- Li interstitial near the amorphous HfO₂/amorphous In₃GaZn₂O₈ interface, 0.3 Å into the amorphous In3GaZn2O8 from interface 2, bonded to 4 O + 1 Zn at charge +1: TASK (remark: one site in one model; shallow levels aren't counted) Fermi-level-independent charge state in the band gap of amorphous In₃GaZn₂O₈ 1 e